Computed values

[LAK on r2SCAN geometries] amorphous InGaZnO4 of low density (5.53 g/cm³), O atom (bonded to 2 In and 1 Zn; 3.71 Å from the defect) at interstitial H (charge -1; as H on metal; nearest metals Zn at 1.8 Å, In at 1.9 Å, Zn at 2.5 Å, Ga at 2.8 Å and In at 3.1 Å) (remark: such values missed their lab check; a learned potential made the glass; usually not the lowest form at this charge): ¹⁷O quadrupolar coupling constant C_Q = 3.49 MHz